Calculated properties

At the r2SCAN+rVV10 level, a Si atom (in SiH3; bonded to 3 H, and to O of the surface) of the adsorbed product of the step SiH3(NiPr2) → SiH3* + NiPr2* on Mo(110) surface with a 1/2 ML (2×1) oxygen overlayer in threefold sites (coverage 0.89 per nm²) (remark: the product may have lower forms) shows a silicon–hydrogen bond length of 1.48 angstrom, a Si(adsorbate)-O(surface) bond distance of 1.67 angstrom and a height along the surface normal, measured from the adsorbate-free slab's topmost heavy atom of 1.9 angstrom.